r2SCAN gives EuGa2(SeO3)4 (space group P2/m, monoclinic) a mean atomic volume of 14 Å³/atom.

r2SCAN + spin-orbit coupling gives Rb2Mg(CO3)2 (space group R-3m) a spin splitting ΔEVB of 0.00 meV, a spin-splitting parameter α of the valence band of 0.00 eV Å, a conduction-band spin splitting of 0.00 meV and a spin-splitting coefficient αCB of 0.00 eV Å.